Cu2MgSnSe4 (I-42m): calculated and measured properties

Lattice constant a: calculated: GGA-PBEsol 5.771 Å; r²SCAN 5.799 Å | expt.: 5.721 Å (tetragonal)
Density: calculated: HSE 5.01 g/cm³; GGA-PBEsol 5.135 g/cm³; r2SCANh 5.08 g/cm³; r²SCAN 5.07 g/cm³; r2SCAN+rVV10 5.13 g/cm³; HSEsol 5.18 g/cm³ | expt.: 5.197 g/cm³ (tetragonal, X-ray density)
Lattice constant c: calculated: GGA-PBEsol 11.34 Å; r²SCAN 11.42 Å | expt.: 11.435 Å (tetragonal)